A surface In atom (bonded to 5 O; 1.5 Å below the adsorbate-free surface's top heavy atom) beside the adsorbed product of the step OH* + aniline → NHPh* + H2O on hydroxylated (111)-oriented slab of bixbyite In2O3 with 3.4 bridged OH groups per nm² (at a coverage of 0.56/nm²) was studied in r2SCAN on r2SCAN+rVV10 geometries (remark: the product may have lower forms), where its ground-state Bader charge of In equals 1.88 e and its final-state partial charge on In from Bader analysis, including the charge of the core hole equals 2.26 e.